We ran r2SCAN+rVV10 on a surface Zn atom (bonded to 2 F and 2 O, and to Br of the adsorbate; 2.6 Å below the adsorbate-free surface's top heavy atom) beside reacted HBr (split into Br (on Zn) and H (on O)) on fluorinated wurtzite ZnO(10$\bar{1}$0) with 11.9 F per nm² (coverage 0.75 per nm²) (remark: the surface is metastable, as it has a lower form; other products may be lower) and found that its shortest bond length Zn-F is 1.96 Å, its longest bond length Zn-F is 1.99 Å, its shortest bond length Zn-O is 1.97 Å, its longest bond length Zn-O is 2.02 Å and its bond length Zn-Br (to the adsorbate) is 2.67 Å.